Calculated properties

amorphous InGaZnO4 of low density (4.75 g/cm³), O atom (bonded to 1 In, 1 Ga and 1 Zn; 3.90 Å from the defect) at an O vacancy holding one H (charge -1; as H on metal; the missing O was bonded to 2 In, 1 Ga and 1 Zn; nearest metals Ga at 1.7 Å, Zn at 2.6 Å, In at 2.6 Å, In at 3.0 Å and Zn at 3.4 Å)
functional: LAK on r2SCAN geometries
remark: such values missed their lab check; a learned potential made the glass; it may ionize in a larger cell; metals trap two of the electrons, and in HSE06 such forms are almost never as stable as charge +1; includes a lasting rearrangement of the glass; the sign means little, as η is near 1
nuclear quadrupole coupling constant C_Q of ¹⁷O: 3.54 MHz